{"formula": "bare Si(100), with buckled dimers (p(2×2))", "case": "intact adsorbed C2H2, coverage 0.85 per nm²", "xc": "r²SCAN on r²SCAN+rVV10 geometries", "shift of the vacuum level by the adsorbate (relative to the adsorbate-free surface) [eV]": -0.37}
{"formula": "β-Si3N4(0001) surface with 6.0 NH2 and 6.0 NH groups per nm²", "case": "adsorbed product of the step N-H* + SiHCl3 → N-SiHCl2* + HCl, adsorbed at a surface density of 0.67 × 10¹⁴ per cm²", "xc": "r²SCAN on r²SCAN+rVV10 geometries", "remark": "the product may have lower forms", "shift of the vacuum level by the adsorbate (relative to the adsorbate-free surface) [eV]": 0.61}
{"formula": "hydroxylated monoclinic ZrO2 (-111) facet with 4.5 μ-OH groups per nm²", "case": "adsorbed product of the step OH* + aniline → NHPh* + H2O, adsorbed at a surface density of 0.75 × 10¹⁴ per cm²", "xc": "r²SCAN on r²SCAN+rVV10 geometries", "remark": "the product may have lower forms", "shift of the vacuum level by the adsorbate (relative to the adsorbate-free surface) [eV]": -0.01}
{"formula": "amorphous Al2O3 with 7.2 F atoms/nm²", "case": "intact adsorbed CO, adsorbed at a surface density of 0.90 × 10¹⁴ per cm²", "xc": "r²SCAN on r²SCAN+rVV10 geometries", "remark": "one small patch, and a learned potential made the glass; the surface is metastable, as it has a lower form", "shift of the vacuum level by the adsorbate (relative to the adsorbate-free surface) [eV]": -0.43}
{"formula": "amorphous SiO2 with 4.1 OH per nm²", "case": "adsorbed product of the step O-H* + SiMe3Cl → O-SiMe2Cl* + CH4, coverage 0.69 per nm²", "xc": "r²SCAN on r²SCAN+rVV10 geometries", "remark": "one small patch, and a learned potential made the glass; the surface is metastable, as it has a lower form; the product may have lower forms", "shift of the vacuum level by the adsorbate (relative to the adsorbate-free surface) [eV]": -0.24}
{"formula": "OH-terminated amorphous InGaZnO4 (6.9 OH nm⁻²)", "case": "adsorbed product of the step O-Mg(C5H5)* + H2O → O-Mg(OH)* + CpH (earlier: MgCp2 binds at O-H and loses Cp as CpH), adsorbed at a surface density of 0.86 × 10¹⁴ per cm²", "xc": "r²SCAN on r²SCAN+rVV10 geometries", "remark": "one small patch, and a learned potential made the glass; the surface is metastable, as it has a lower form; the product may have lower forms", "shift of the vacuum level by the adsorbate (relative to the adsorbate-free surface) [eV]": -0.22}
{"formula": "hydroxylated m-HfO2(-111) with terminal and bridging OH coverages of 2.3 and 2.3 nm⁻²", "case": "adsorbed product of the step O-H* + HfCl4 → O-HfCl3* + HCl, adsorbed at a surface density of 0.76 × 10¹⁴ per cm²", "xc": "r²SCAN on r²SCAN+rVV10 geometries", "remark": "the product may have lower forms", "shift of the vacuum level by the adsorbate (relative to the adsorbate-free surface) [eV]": 0.71}